Q: What does rev-vdW-DF2 give for the reaction HCOOH* → CHOH* + O* on Ru(0001) precovered with 5.9 CO per nm² (1.02 nm² cell) (remark: not checked against measurements; an adsorbed state may be short-lived)?
A: The ΔE of reaction with adsorbates at infinite separation is -0.48 eV.

Task: estimate the rev-vdW-DF2 result for the reaction MoOF* → MoO* + F* on Mo(321) (remark: this method puts whole depositions too far uphill).
Answer: ΔE of reaction with adsorbates at infinite separation -0.49 eV